Li2Ge3ON4 in Cm, gap: HSE06, wavelength: 589, thickness: 500 | an independent-particle absorption spectrum (r²SCAN, shifted to HSE06's gap) | computed optical absorption edge minus bandgap 0.28 eV | refractive index at 589 nm 2.11 | birefringence (λ = 589 nm) 0.037
NaLiCrO4 in Imma | DFT (r2SCAN) | total magnetic moment per atom 0.00 μB per atom
ScRhPtZn in F4̄3m | DFT (r2SCAN) | calculated density 11.17 g/cm³ | cohesive energy of the solid 5.10 eV/atom | DOS at the Fermi level 0.36 per eV per atom
RaAc₂Te₃S₃ in Pmmn | r²SCAN+rVV10, from the optical spectrum | intraband plasma energy ħω_p 4.98 eV
Heusler MgNi₂In in Fm3̄m | linear response in r²SCAN | EPC constant λ calculated with r2SCAN 0.24
ZrTe in P4/nmm | r²SCAN+rVV10 | formation energy -1.02 eV/atom
Na₂V₃O₆F₅ in Cc, wavelength: 1064 | at 1064 nm, r²SCAN carried to HSE06's gap by Miller's rule | effective nonlinear coefficient d_eff at 1064 nm in the optimum phase-matching direction 5.66 pm/V | phase-matched figure of merit d_eff²/n³ at 1064 nm 5.65 pm²/V² | powder SHG coefficient at 1064 nm 9.11 pm/V | largest nonlinear optical coefficient d at 1064 nm with all waves polarised in the same direction 14.13 pm/V
BaB2O4 in R3c | hybrid DFT (HSE06) | computed bandgap energy 6.54 eV; vs measured: band gap = 6.2 eV (β)
Ti₂V₂AlC₂N in P6₃/mmc | DFT (r2SCAN) | formation energy -1.05 eV/atom
ScTiN2 in R-3m, neutral N vacancy | DFT (r2SCAN) | E_f(VX) for the most electronegative element X 3.82 eV | change in net spin moment caused by a single vacancy 0.00 μ_B
SrSb₂S₄ in R3̄m | hybrid DFT (HSE06) | computed bandgap energy 1.42 eV
HgZn₂S₃ in Imm2 | G0W0@r²SCAN | smallest direct quasiparticle gap from G0W0 on top of r2SCAN 2.22 eV | direct QP gap minus fundamental QP gap (G_0W_0 from r2SCAN) 0.00 eV
LiHg₂InTe₄ in I4̄2m | DFT (PBEsol) | calculated density 6.43 g/cm³
half-Heusler VRuSb in F-43m | DFT (r2SCAN) | static dielectric constant 48.6
TlNbOF4 in Pmna | r²SCAN+rVV10 | computed bandgap energy 3.41 eV
Sc₂W₂AlC₂N in P6₃/mmc | DFT (r2SCAN) | formation energy -0.35 eV/atom
Hf₆RuBi₂ in P6̄2m | DFT (r2SCAN) | total magnetic moment per atom 0.00 μB per atom
V₁₄OsSb in R3̄m | DFT (r2SCAN) | mean atomic volume 13.7 Å^3/atom
LiPd in R-3m, wavelength: 633, thickness: 10 | r²SCAN, for the best-conducting or the mean polarisation | lowest plasmon resonance energy (max-conductivity or avg. polarization) 6.81 eV
WMo₂Te₆ in P6̄m2 | a calculation of effective masses (r²SCAN on HSE06+D3's structure, without spin-orbit coupling) | mean hole effective mass mh* 1.73 m_e | m*_DOS,e 1.47 m_e | electron effective mass in the lightest direction 0.43 m_e | heaviest principal electron mass 0.46 m_e | splitting between the lowest and next conduction bands at the conduction band minimum 0.48 eV | valence-band DOS effective mass 1.87 m_e
Ba₂MgH₆ in P3̄m1 | r²SCAN+rVV10 | formation energy -0.60 eV/atom
NaRe₂O₆ in Fm3̄m, wavelength: 633, thickness: 10 | r²SCAN, from the optical spectrum | intraband plasma energy ħω_p 6.10 eV
MoO3 in R-3c | DFT (r2SCAN) | formation energy -1.95 eV/atom; vs measured: MoO3 (orthorhombic, Pnma): formation enthalpy = -745 kJ/mol (298 K)
Nb₄NiGa in P4/mcc | DFT (r2SCAN) | calculated density 8.47 g/cm³ | formation energy ΔEcp relative to the most competing phases 28 meV per atom | cohesive energy of the solid 5.78 eV/atom | DOS at the Fermi level 0.76 per eV per atom